* C$_{14}$H$_{12}$BrN$_{5}$O$_{2}$ in P$\bar{1}$: r2SCAN+rVV10 shifted to the HSE06 gap real part of the refractive index at 589 nm with the electric field 38° off the b axis 1.63, index of refraction at 589 nm along a principal axis tilted 53° from a 1.95, refractive index at 589 nm at 38° to the c axis 2.18
* Ag$_{2}$KSbSe$_{4}$ in I$\bar{4}$2m: r2SCAN+rVV10 shifted to the HSE06 gap RI at 589 nm (polarization ⊥ c) 3.85, refractive index for 589 nm light polarised parallel to the c-axis 2.83